Calculated properties

| Formula | System | Functional | Remark | Result |
|---|---|---|---|---|
| amorphous InGaZnO4 quenched at 270 K/ps | O atom (bonded to 1 In and 3 Ga; 3.57 Å from the defect) at interstitial H (charge -1; as H on metal; nearest metals In at 1.7 Å, Zn at 3.0 Å, Ga at 3.2 Å, Zn at 3.4 Å and Zn at 3.5 Å) | LAK on r2SCAN geometries | such values missed their lab check; a learned potential made the glass; usually not the lowest form at this charge | ¹⁷O quadrupole coupling constant (C_Q) 2.31 MHz |
| non-crystalline In–Ga–Zn oxide with [In]:[Ga]:[Zn] = 2:1:1 | O atom (bonded to 2 In and 1 Ga; 3.67 Å from the defect) at an O vacancy holding one H (charge +1; as H on metal; the missing O was bonded to 3 In and 1 Zn; nearest metals In at 1.9 Å, In at 2.5 Å, Zn at 2.6 Å, In at 2.7 Å and In at 3.3 Å) | LAK on r2SCAN geometries | such values missed their lab check; a learned potential made the glass; includes a lasting rearrangement of the glass | ¹⁷O quadrupole coupling constant (C_Q) 4.51 MHz |
| non-crystalline In–Ga–Zn oxide with [In]:[Ga]:[Zn] = 1:2:1 | O atom (bonded to 1 In, 1 Ga and 1 Zn; 2.69 Å from the defect) at an O vacancy (charge +2; the missing O was bonded to 3 In; nearest metals In at 2.3 Å, In at 2.5 Å, In at 2.7 Å, Ga at 3.3 Å and Ga at 3.9 Å) | HSE06 on r2SCAN geometries | such values missed their lab check; a learned potential made the glass | ¹⁷O quadrupole coupling constant (C_Q) 5.99 MHz |
| non-crystalline In-Zn oxide of metal composition In:Zn = 1:5 | O atom (bonded to 4 Zn; 2.83 Å from the defect) at an O vacancy holding one H (charge +1; as H on metal; the missing O was bonded to 1 In and 3 Zn; nearest metals Zn at 1.9 Å, Zn at 2.0 Å, In at 2.4 Å, Zn at 2.8 Å and Zn at 3.1 Å) | HSE06 on r2SCAN geometries | such values missed their lab check; a learned potential made the glass | ¹⁷O quadrupole coupling constant (C_Q) 2.16 MHz |
| non-crystalline In–Ga–Zn oxide with [In]:[Ga]:[Zn] = 2:1:2 | O atom (neighbours Ga at 1.96 Å (which has 4 O), Ga at 1.97 Å (5 O), In at 2.43 Å (6 O), In at 2.44 Å (7 O); 2.55 Å from the defect) at interstitial H (charge -1; as H on metal; nearest metals Ga at 1.7 Å, In at 1.9 Å, In at 3.0 Å, Ga at 3.0 Å and In at 3.2 Å) | DFT (r2SCAN) | such values missed their lab check; a learned potential made the glass; usually not the lowest form at this charge | ¹⁷O quadrupole coupling constant (C_Q) -2.93 MHz; quadrupole asymmetry parameter η 0.64 |
| amorphous In-Ga-Zn oxide (In:Ga:Zn = 1:1:2) | O atom (bonded to 2 Ga and 2 Zn; to 2 Ga and 1 Zn without the defect; 3.51 Å from the defect) at an O vacancy (charge +2; the missing O was bonded to 1 In and 2 Ga; nearest metals In at 2.2 Å, Ga at 3.0 Å, Ga at 3.0 Å, Zn at 3.1 Å and Ga at 3.4 Å) | LAK on r2SCAN geometries | such values missed their lab check; a learned potential made the glass | ¹⁷O quadrupole coupling constant (C_Q) -4.27 MHz |
| amorphous In-Ga-Zn oxide (In:Ga:Zn = 3:1:1) | O atom (bonded to 2 In, 1 Ga and 1 Zn; 3.69 Å from the defect) at interstitial H (charge -1; as a hydroxyl; nearest metals In at 2.7 Å, In at 2.8 Å, In at 2.9 Å, In at 3.0 Å and Zn at 3.1 Å) | HSE06 on r2SCAN geometries | such values missed their lab check; a learned potential made the glass; metals trap two of the electrons, and in HSE06 such forms are almost never as stable as charge +1; includes a lasting rearrangement of the glass | ¹⁷O quadrupole coupling constant (C_Q) -3.64 MHz |
| non-crystalline In–Ga–Zn oxide with [In]:[Ga]:[Zn] = 4:2:3 | O atom (bonded to 2 In and 2 Zn; 2.86 Å from the defect) at an O vacancy holding one H (charge -1; as H on metal; the missing O was bonded to 2 In and 1 Ga; nearest metals In at 1.9 Å, In at 2.1 Å, Ga at 2.9 Å, In at 3.1 Å and Ga at 3.2 Å) | DFT (r2SCAN) | such values missed their lab check; a learned potential made the glass; it may ionize in a larger cell; metals trap two of the electrons, and in HSE06 such forms are almost never as stable as charge +1; includes a lasting rearrangement of the glass | ¹⁷O quadrupole coupling constant (C_Q) -3.00 MHz; quadrupole asymmetry parameter η 0.15 |
| amorphous In2O3 | O atom (bonded to 3 In at 2.06 to 2.13 Å), defect-free, quenched sample 4 | DFT (r2SCAN) | such values missed their lab check; a learned potential made the glass | ¹⁷O quadrupole coupling constant (C_Q) 5.30 MHz; quadrupole asymmetry parameter η 0.55 |
| non-crystalline In–Ga–Zn oxide with [In]:[Ga]:[Zn] = 2:1:3 | O atom (bonded to 2 In, 1 Ga and 1 Zn at 1.85 to 2.43 Å), no defects, quench #2 | DFT (r2SCAN) | such values missed their lab check; a learned potential made the glass | ¹⁷O quadrupole coupling constant (C_Q) 2.46 MHz; quadrupole asymmetry parameter η 0.28 |
| amorphous In-Ga oxide (In:Ga = 1:1) | O atom (bonded to 3 In and 1 Ga at 2.12 to 2.22 Å), defect-free, quenched sample 3 | LAK on r2SCAN geometries | such values missed their lab check; a learned potential made the glass | ¹⁷O quadrupole coupling constant (C_Q) 3.02 MHz |
| non-crystalline In–Ga–Zn oxide with [In]:[Ga]:[Zn] = 1:3:2 | O atom (bonded to 2 In and 1 Ga; 2.90 Å from the defect) at an O vacancy holding two H (charge +2; as one H on metal and a hydroxyl; the missing O was bonded to 2 In and 1 Ga; nearest metals Ga at 1.9 Å, In at 2.1 Å, In at 2.2 Å, Ga at 3.2 Å and Ga at 3.2 Å) | DFT (r2SCAN) | such values missed their lab check; a learned potential made the glass | ¹⁷O quadrupole coupling constant (C_Q) 5.03 MHz; quadrupole asymmetry parameter η 0.45 |
| non-crystalline In–Ga–Zn oxide with [In]:[Ga]:[Zn] = 2:2:1 | O atom (bonded to 2 In, 1 Ga and 1 Zn; 3.03 Å from the defect) at interstitial H (charge +1; as a hydroxyl; nearest metals Ga at 2.3 Å, Ga at 2.5 Å, Ga at 2.6 Å, In at 2.7 Å and In at 3.5 Å) | LAK on r2SCAN geometries | such values missed their lab check; a learned potential made the glass; includes a lasting rearrangement of the glass | ¹⁷O quadrupole coupling constant (C_Q) -3.16 MHz |
| amorphous In-Ga oxide (In:Ga = 3:1) | O atom (bonded to 2 In and 1 Ga; 3.42 Å from the defect) (the higher in coupling of 2 such) at interstitial H (charge +1; as a hydroxyl; nearest metals In at 2.5 Å, In at 2.7 Å, In at 2.7 Å, Ga at 2.8 Å and Ga at 2.9 Å) | HSE06 on r2SCAN geometries | such values missed their lab check; a learned potential made the glass; includes a lasting rearrangement of the glass | ¹⁷O quadrupole coupling constant (C_Q) 6.46 MHz |
| non-crystalline In–Ga–Zn oxide with [In]:[Ga]:[Zn] = 1:1:4 | O atom (bonded to 3 Zn; 3.50 Å from the defect) at an O vacancy holding one H (charge -1; as H on metal; the missing O was bonded to 4 Zn; nearest metals Zn at 1.1 Å, Zn at 1.6 Å, Zn at 2.2 Å, Zn at 3.2 Å and Zn at 3.3 Å) | DFT (r2SCAN) | such values missed their lab check; a learned potential made the glass; metals trap two of the electrons, and in HSE06 such forms are almost never as stable as charge +1; includes a lasting rearrangement of the glass | ¹⁷O quadrupole coupling constant (C_Q) 4.22 MHz; quadrupole asymmetry parameter η 0.38 |
| non-crystalline Ga-Zn oxide of metal composition Ga:Zn = 5:1 | O atom (bonded to 3 Ga at 1.88 to 1.96 Å), no defects, quench #2 | LAK on r2SCAN geometries | such values missed their lab check; a learned potential made the glass | ¹⁷O quadrupole coupling constant (C_Q) 5.66 MHz |